Calculated properties

At the optB86b-vdW level, monolayer WS2 on a polar monolayer of α-In2Se3-type Al2Se3 (2×2 on √3×√3 cells, rotated by 30°, the polar layer strained to fit, the polar layer's dipole away from WS2, which lies on its sixfold side) (remark: not checked against measurements) shows an E_b of 19.33 meV Å⁻², a d_int (distance between the layers' facing atomic planes) of 3.410 Å and a ΔV (vacuum above minus vacuum below) of -1.859 V.
At the LDA on r²SCAN+rVV10 geometries level, a free-standing (010) film of 10 cation layers cut from β (C2/m) Ga2O3 (indexed on a 12.2 × 3.0 × 5.8 Å cell, with 3 HCl taken up on each face per 69 Å² cell) (remark: not checked against measurements; sensitive to the arrangement of H) shows a magnitude of the vacuum-level offset between the two faces of 0.37 eV.
At the transition-state theory on rev-vdW-DF2//r²SCAN+rVV10 level, (1-ethyl-1,4-cyclohexadiene)(ethylbenzene)ruthenium adsorbed on a full inhibitor layer of butylphosphonic acid (bound by BuPO3H2 + OH* → PC4H10O3* + H2O; 0.7 per nm²) on SiOCH, modeled as methylated amorphous SiO2 with 2.8 Si-CH3 and 1.4 OH per nm² (simulation cell cross-section 1.45 nm²) (remark: not checked against measurements; one patch of a glass that a learned potential made; the slab may have a lower form; with estimated vibrations) shows an Arrhenius E_des for intact molecular desorption at 250 °C of 0.73 eV, a log10 of the rate constant for non-dissociative desorption in s⁻¹ at 150 °C of 10.3 and a log10 of the rate constant for non-dissociative desorption in s⁻¹ at 250 °C of 12.0.
According to transition-state theory on ωB97M-V//r²SCAN+rVV10, the reaction C4H10N* + H* → BuNH2 at a full inhibitor layer of butylamine (bound by BuNH2 + OH* → C4H10N* + H2O; 4.2 per nm²) on amorphous HfO2 film surface with an areal OH density of 6.7/nm² (simulation cell cross-section 1.19 nm²) (remark: r2SCAN+rVV10 missed its lab check on layers' densities and losses; one patch of a glass that a learned potential made) has a log10 of the net rate per site in s⁻¹ at 150 °C, ignoring competing reactions of 3.8, a log10 of the net rate per site in s⁻¹ at 250 °C, ignoring competing reactions of 5.6, a log10 of the net rate per site in s⁻¹ at 350 °C, ignoring competing reactions of 6.7 and a log10 of the net rate per site in s⁻¹ at 450 °C, ignoring competing reactions of 7.5.
According to r²SCAN+rVV10, the etch step F2(g) → F (on a further Si and a further Ge) + F (on its neighbour Si), with the surface's Si-Ge parted (the first reaction of F2 near the Ge-Si dimer bond of (*Ge)2(*SiH)GeH) on Si0.5Ge0.5(100)-(2×1), with one H on each dimer atom (1.22 nm² cell) (remark: one random arrangement of the alloy) has a ΔE_ZPE for the reaction, from isolated reactants to product of 0.04 eV.
At the ωB97M-V/SMD//B3LYP-D4 level, the aqueous cleavage of the In-O bond of In(OH)2(H2O)-OGa(OH)2(H2O) (a cluster model of an oxide of In, Ga, Zn or Sn, such as IGZO or ITO) by H2O2 (keeping its O-O bond) (3 further explicit waters, etchant at 1 mol/L, a path on which the metal first binds the new group) (remark: this method missed its lab check; the change with temperature is unreliable; the metal has fewer neighbors than in many solids, so may react far more easily than its film; the metal may hold too few waters; ωB97M-V's barriers on metals are below measured ones; forms with a further bridge, which can be much lower, were left out) shows a Gibbs free energy of activation ΔG‡ at 80 °C for the greatest climb from the reactants or any previously reached minimum of 43.8 kJ mol⁻¹ and a log10 of the Eyring rate constant per bond (s⁻¹) at 80 °C and 1 M etchant of 6.4.
According to r²SCAN+rVV10//rev-vdW-DF2, the reaction SiH2F2* → SiH2F* + F* on Mo(321) (remark: the same calculation in rev-vdW-DF2 missed its lab check; it probably has a faster way to split; further bonds break past the saddle) has an E_a from the adsorbed reactant of 0.36 eV and an E_TS − E(gas-phase reactant) of -1.98 eV.
At the PW6B95-D3(BJ)//ωB97X-D3(BJ) level, the gas-phase protolysis NiCp2 + CH3OH → Ni(CH3O)Cp + CpH (remark: the same calculation in ωB97M-V missed its lab check on activation energies) shows a TS enthalpy relative to isolated reactants (triplet surface, T = 298 K) of 101.4 kJ mol⁻¹.